Computed values

| Crystal | System | Theory | Remark | Change in adsorption energy from the clean surface (positive if weaker) [eV] |
|---|---|---|---|---|
| MoO$_{2}$I$_{2}$ on NH-precovered Mo(110) (10.7 NH/nm²) | 1.12 nm² cell | RPBE//rev-vdW-DF2 | the same calculation in rev-vdW-DF2 missed its lab check on clean surfaces; the layer rearranges into a higher form than its reference, and a lower one may exist; it may split as it lands | 3.30 |